First-principles data

PET-OMat-S (machine-learned potential) run on Mn2Au4Cu3 (C2/m) finished: bulk modulus B0 = 126 GPa
DFT-PBEsol run on Mg4SeSTe2 (Aem2) finished: bulk modulus B0 = 44 GPa